DFT results

Compound & Symmetry & Functional & Result & observed \\
\hline
CeOs4P12 & Im-3 & MS2 & spin moment per Ce atom 0.59 Bohr magnetons & - \\
ferroelectric LiTaO3 & R3c & rev-vdW-DF2 & calculated lowest direct bandgap 3.81 eV & smallest direct gap = 4.9 eV (298 K) \\